Task: estimate the transition-state theory on rev-vdW-DF2//r2SCAN+rVV10 result for the reaction Ru(dmpd)2 → C14H21Ru* + H* (by C-H scission; Ru(dmpd)2 = bis(2,4-dimethylpentadienyl)ruthenium) at a full inhibitor layer of bis(dimethylamino)dimethylsilane (bound by SiMe2(NMe2)2 → SiC6H17N2* + ½ H2; 1.9 per nm²) on clean Ru(0001) (10 Pa gas pressure, 1.57 nm² cell) (remark: not checked against measurements; a product has no bond to the surface, and might desorb; the inhibitors move aside, over an unknown barrier; with estimated vibrations).
Answer: log10 kr (reverse reaction, kr in s⁻¹) at 250 °C 6.6

Q: What does transition-state theory on r2SCAN+rVV10 give for the reaction Mo(NMe2)4 → C8H23MoN4* + H* (by C-H scission; Mo(NMe2)4 = tetrakis(dimethylamido)molybdenum) on bare Mo(110) (1.12 nm² cell, gas at 10 Pa) (remark: this method missed its lab check on sticking probabilities; other bonds change too; with estimated vibrations)?
A: The log10 kr (reverse reaction, kr in s⁻¹) at 250 °C is -4.7 and the log10 of the reactive sticking coefficient at 250 °C is 0.0.

Task: estimate the transition-state theory on rev-vdW-DF2//r2SCAN+rVV10 result for the reaction Hf(NMe2)4 → C8H23HfN4* + H* (by C-H scission; Hf(NMe2)4 = tetrakis(dimethylamido)hafnium) at a full inhibitor layer of butyl(dimethylamino)dimethylsilane (bound by SiMe2(nBu)(NMe2) → SiC8H20N* + ½ H2; 2.0 per nm²), less one molecule per cell, on clean W(110) (10 Pa gas pressure, 1.48 nm² cell) (remark: not checked against measurements; other bonds change too; with estimated vibrations).
Answer: log10 kr (reverse reaction, kr in s⁻¹) at 250 °C 0.3

Task: estimate the transition-state theory on r2SCAN+rVV10 result for the reaction Ru(dmbd)(CO)3 → Ru(dmbd)(CO)2* + CO* (Ru(dmbd)(CO)3 = tricarbonyl(2,3-dimethylbutadiene)ruthenium) at a full inhibitor layer of pyridine (bound by pyridine → C5H4N* + ½ H2; 4.5 per nm²), less one molecule per cell, on pristine (100) surface of TiN (10 Pa gas pressure, 1.78 nm² cell) (remark: not checked against measurements; with estimated vibrations).
Answer: log10 kr (reverse reaction, kr in s⁻¹) at 250 °C 5.0

Task: estimate the transition-state theory on r2SCAN+rVV10 result for the reaction O-H* + SiHCl3 → O-SiHCl2* + HCl on amorphous SiO₂ with 4.1 OH/nm² (10 Pa gas pressure, 1.45 nm² cell) (remark: this method missed its lab check on sticking probabilities; one patch of a glass that a learned potential made; the reference surface relaxed to a lower form; the slab has a lower form).
Answer: log10 kr (reverse reaction, kr in s⁻¹) at 250 °C 2.2 and log10 of the reactive sticking coefficient at 250 °C -7.6

Q: What does transition-state theory on rev-vdW-DF2//r2SCAN+rVV10 give for the reaction MoCl5 → MoCl4* + Cl* at a full inhibitor layer of 3-hexyne (bound by hexyne → C6H9* + ½ H2; 2.7 per nm²) on bare Cu(111) (1.48 nm² cell, gas at 10 Pa) (remark: not checked against measurements; from a constrained structure, not a true saddle; the inhibitors move aside, over an unknown barrier; with estimated vibrations)?
A: The log10 kr (reverse reaction, kr in s⁻¹) at 400 °C is 12.1 and the log10(forward TOF / s⁻¹) at 400 °C, without the back reaction is 4.1.

Q: What does transition-state theory on optB88-vdW//r2SCAN+rVV10 give for the reaction [C6H5S]* + HfCl4 → Cl* + [C6H5S]HfCl3 at a full inhibitor layer of benzenethiol (bound by PhSH + OH* → C6H5S* + H2O; 4.2 per nm²), less one molecule per cell, on amorphous HfO₂ with 6.7 OH/nm² (10 Pa gas pressure, 1.19 nm² cell) (remark: not checked against measurements; from a constrained structure, not a true saddle; in the adsorbed product the ligand only bridges to the surface; one patch of a glass that a learned potential made; the products lie above the transition state; with estimated vibrations)?
A: The log10 kr (reverse reaction, kr in s⁻¹) at 250 °C is 10.9.

Task: estimate the transition-state theory on HSE06-D3(BJ)//r2SCAN+rVV10 result for the reaction O-H* + HfI4 → O-HfI3* + HI on amorphous Al₂O₃ with 7.2 OH/nm² (10 Pa gas pressure, 1.11 nm² cell) (remark: r2SCAN+rVV10 missed its lab check on sticking probabilities; a higher saddle may lie on the way; a lower path may exist; one patch of a glass that a learned potential made; other bonds change too; the slab has a lower form).
Answer: log10 kr (reverse reaction, kr in s⁻¹) at 250 °C 11.8 and log10 of the reactive sticking coefficient at 250 °C 0.0